## hydroxylated hexagonal La2O3(0001) (10.0 OH nm⁻²), reaction O-H* + O-AlMe2* → (O)2AlMe* + CH4 (later ligand exchange; following O-H* + AlMe3 → O-AlMe2* + CH4; the grafted Al is bonded to one O and one OH of the surface), 1.20 nm² surface cell
ωB97M-V//r2SCAN+rVV10 results
remark: r2SCAN+rVV10 missed its lab check on barriers; may be largely strain; other bonds change too
ΔE‡: 1.27 eV
reverse activation barrier measured from the adsorbed final state: 1.20 eV

## Si(110), with one H on each top Si atom, etch step (*Si)(*SiH)2SiI + I(g) → (*SiH)2SiI2 + *Si• (I• breaking the Si-Si back bond), 1.25 nm² cell
rev-vdW-DF2//r2SCAN+rVV10 results
remark: r2SCAN+rVV10 missed its lab check on barriers; semilocal DFT tends to lower or remove radicals' barriers
intrinsic barrier from the adsorbed state: 0.64 eV
barrier height for the reverse reaction: 0.44 eV

## amorphous Si3N4 slab bearing 4.3 NH2 and 4.3 NH per square nanometer of surface, etch step (*N)3Si(OH) + H2O(g) → (*N)2Si(OH)2 + *NH (H2O breaking the Si-N back bond, with a neighbouring group of the surface as the proton's relay), Si center, neighbors before reaction O (1.65 Å), N (1.73 Å), N (1.78 Å) and N (1.79 Å), scission of the 1.73 Å bond, 1.16 nm² cell
RPBE//r2SCAN+rVV10 results
remark: r2SCAN+rVV10 missed its lab check on barriers; a lower path may exist; its edge-sharing tetrahedra may be unusually reactive; one patch of a glass that a learned potential made; one site of one small amorphous model; the surface is metastable, as it has a lower form
ΔE‡ relative to the adsorbed reactants: 2.10 eV
ΔE‡ measured from the separated reactants: 1.77 eV
backward barrier: 1.46 eV

## Si0.5Ge0.5(100)-(2×1), with one H on each dimer atom, etch step (*Ge)(*Si)Ge(OH)2 + H2O(g) + H2O(g) → (*Ge)Ge(OH)3 + *SiH + H2O(g) (H2O breaking the Ge-Si back bond, with a second H2O as the proton's relay; once the site has reacted with 1 H2O), at the Ge that starts bonded to O at 1.79, O at 1.80, Si at 2.40 and Ge at 2.44 Å, whose 2.40 Å bond breaks, 1.22 nm² cell
r2SCAN+rVV10 results
remark: this method missed its lab check on barriers; a lower path may exist; one random arrangement of the alloy
ΔE‡ relative to the adsorbed reactants: 2.20 eV
ΔE‡ measured from the separated reactants: 1.13 eV
E(TS) − E(adsorbed products): 1.45 eV

## hydroxylated rutile SnO2(110), with 4.7 terminal OH and 4.7 bridging OH per nm², reaction O-SnMe(NMe2)2* + H2O → O-SnMe(NMe2)(OH)* + HNMe2 (co-reactant's ligand exchange; following O-H* + SnMe(NMe2)3 → O-SnMe(NMe2)2* + HNMe2; the grafted Sn is bonded to one O and one OH of the surface), 1.29 nm² cell
RPBE//r2SCAN+rVV10 results
remark: r2SCAN+rVV10 missed its lab check on barriers; a barrierless path may exist; a lower path may exist; no saddle was found; sensitive to the slab's thickness
forward reaction barrier from the adsorbed state: -0.70 eV

## InF3(01-12), ligand transfer F* + BCl3 → Cl* + BFCl2, which hands Cl to a top In atom (originally bonded to 6 F; already with 2 Cl in place of as many F), 1.17 nm² cell
RPBE//r2SCAN+rVV10 results
remark: r2SCAN+rVV10 missed its lab check on barriers; the saddle may be that of another motion
intrinsic barrier from the adsorbed state: 0.90 eV
energy of the TS referenced to the separated reactants: 0.51 eV
reverse barrier (from the adsorbed state): 0.80 eV

## hydroxylated α-Al2O3(0001) surface (15.3 bridging OH nm⁻²), reaction O-SiMe3* + [AlMe2(OiPr)]2 → O-Al2Me3(OiPr)2* + SiMe4 (inhibitor's displacement; following O-H* + SiMe3(NMe2) → O-SiMe3* + HNMe2; the grafted Si is bonded to one O of the surface), 1.37 nm² surface cell
r2SCAN+rVV10 results
remark: not checked against measurements
forward reaction barrier from the adsorbed state: 3.92 eV
apparent barrier referenced to separated reactants: 2.91 eV
reverse activation barrier measured from the adsorbed final state: 4.32 eV
effective energy barrier including the desorption step (largest climb from any state to any later state): 3.92 eV

## otherwise bare Ge(001)-(2×1), reaction F* + H* → HF(g) (recombinative desorption) at neighbouring atoms of two dimers in one row (Ge-F and Sn-H), 2.56 nm² surface cell
r2SCAN+rVV10 results
remark: this method missed its lab check on barriers
ΔE‡: 1.36 eV
reverse activation barrier measured from the adsorbed final state: 0.59 eV

## hydroxylated (101) surface of α-cristobalite SiO2, 4.9 OH nm⁻², all single silanols, reaction O-Cu(hfac)* + H2 → O-CuH* + Hhfac (co-reactant's ligand exchange; following O-H* + Cu(hfac)2 → O-Cu(hfac)* + Hhfac; the grafted Cu is bonded to one O of the surface), 1.63 nm² surface cell
RPBE//r2SCAN+rVV10 results
remark: r2SCAN+rVV10 missed its lab check on barriers
forward reaction barrier from the adsorbed state: 1.06 eV
apparent barrier referenced to separated reactants: 1.14 eV
reverse activation barrier measured from the adsorbed final state: 0.08 eV
effective energy barrier including the desorption step (largest climb from any state to any later state): 1.14 eV

## 4H-SiC(11-20) slab with the remaining surface sites capped by H atoms, reaction SiH2(g) + CH3* → CH2(SiH3)* (insertion in a surface bond) at a surface Si atom, next to one H-capped C atom, supercell area 1.07 nm²
HSE06-D3(BJ)//r2SCAN+rVV10 with a CCSD(T) cluster correction results
remark: not checked against measurements
barrier height ΔE‡ referenced to the adsorbed reactant state: 0.89 eV
E(TS) − E(separated reactants): 0.51 eV
reverse activation barrier E_a,r: 3.14 eV

## GeSe with an amorphous structure, reaction Ge-Se + NH3 → Ge-NH2 + H-Se of one molecule with one Ge-Se bond, bond with min. E_TS among those tested
PBE0-D3(BJ) on r2SCAN+rVV10 geometries results
remark: barely checked against measurements; a learned potential made the glass; probably about 0.2 eV too low, to judge by coupled cluster on molecules
transition-state energy above the molecule's lowest state beside the bond: 1.56 eV

## uncovered Cu(111) surface, reaction NH3 → NH2* + H* (dissociative adsorption), 0.88 nm² surface cell
rev-vdW-DF2//r2SCAN+rVV10 results
remark: r2SCAN+rVV10 missed its lab check on barriers
forward reaction barrier from the adsorbed state: 1.61 eV
apparent barrier referenced to separated reactants: 0.96 eV
reverse activation barrier E_a(rev): 0.88 eV

## hydroxylated monoclinic HfO2(-111), with 2.3 terminal OH and 2.3 bridging OH per nm², reaction O-H* + VOCl3 → O-VOCl2* + HCl (first ligand exchange), 1.31 nm² cell
HSE06-D3(BJ)//r2SCAN+rVV10 results
remark: r2SCAN+rVV10 missed its lab check on barriers; a lower path may exist; the products lie above the transition state; the saddle covers only part of the step; the saddle may be that of another motion
E_a (relative to the path's starting point): 0.10 eV
apparent barrier referenced to separated reactants: -1.37 eV

## H-passivated InN(000-1), reaction Ga(C2H5)3(g) + H* → Ga(C2H5)2* + C2H6(g) (exchange with a surface group; the molecule's C atom bonds to the surface group's H atom, and the rest of the molecule stays on the surface) at a surface N atom, θ(H) = 3/4, in-plane cell area 1.30 nm²
r2SCAN+rVV10 results
remark: not checked against measurements
forward reaction barrier from the adsorbed state: 1.42 eV
apparent barrier referenced to separated reactants: -0.57 eV
reverse activation barrier measured from the adsorbed final state: 0.69 eV

## bare InP(110), etch step (*P)2(*PBr)InBr → the surface without it + InBr(g) (InBr leaving; once the site has reacted with 1 Br2), 1.47 nm² cell
rev-vdW-DF2//r2SCAN+rVV10 results
remark: not checked against measurements; a lower path may exist; a spin crossing wasn't calculated
kinetic barrier: 2.14 eV
overall activation barrier including product desorption (maximum energy increase from any state to a subsequent one): 2.14 eV

## GaN (10-10) surface, otherwise clean, reaction NH3(g) + Cl* → NH2* + HCl(g) (exchange with a surface group; the molecule's H atom bonds to the surface group's Cl atom, and the rest of the molecule stays on the surface) at a surface Ga atom, N-H at a neighbouring site, 1.32 nm² periodic surface cell
rev-vdW-DF2//r2SCAN+rVV10 results
remark: not checked against measurements; a higher saddle may lie on the way; the barrier may be largely the molecule's release from another site
forward reaction barrier from the adsorbed state: 2.71 eV
apparent barrier referenced to separated reactants: 0.97 eV
reverse activation barrier measured from the adsorbed final state: 0.17 eV
effective energy barrier including the desorption step (largest climb from any state to any later state): 3.11 eV